monoclinic hafnium oxide (P21/c), Nb(Hf)–F(O) complex, charge -1, spin 1/2, on the O site with 3 Hf at a mean 2.08 Å, about C1 symmetry, nucleus: Nb with 6 O at 2.10 to 2.28 Å and 1 F at 2.24 Å, part of the defect and with the most spin | hybrid DFT (HSE06) (remark: transition-metal guests' couplings missed their lab check; this charge is never the stable one; the orbital term is left out, and may be large) | anisotropic hyperfine constant b of ⁹³Nb (A∥ = a + 2b): -71.8 MHz
monoclinic zirconia, V(O)–Nb(Zr) complex, charge -1, spin 1, on the O site with 4 Zr at a mean 2.21 Å, about C1 symmetry, nucleus: Nb with 6 O at 2.12 to 2.27 Å, part of the defect and with the most spin | r2SCAN on HSE06 geometries (remark: transition-metal guests' couplings missed their lab check; the orbital term is left out, and may be large; in a test radical the isotropic part was over 25% off the all-electron value) | anisotropic hyperfine constant b of ⁹³Nb (A∥ = a + 2b): 20.7 MHz